{"compound": "PdCo₄", "space_group": "Immm", "method": "PET-OMat-S (machine-learned potential)", "bulk modulus B [GPa]": 160}